DFT results

NiAs-type CuSn in No. 194 / PBEsol + spin-orbit coupling / room-temperature resistivity: 5.6 μΩ-cm
La6Ni6P17 in I-43m / r²SCAN / room-temperature resistivity: 91.0 μΩ-cm
Sr10Si10O in No. 71 / r²SCAN / room-temperature resistivity: 390.0 μΩ-cm
Zr4Rh7Ge6 in No. 229 / r²SCAN / room-temperature resistivity: 96.0 μΩ-cm
NbNiP2 in No. 62 / r²SCAN / room-temperature resistivity: 39.0 μΩ-cm
Y3Ni4B4C3 in No. 139 / r²SCAN / room-temperature resistivity: 34.0 μΩ-cm
SrPt2 in No. 227 / r²SCAN / room-temperature resistivity: 26.0 μΩ-cm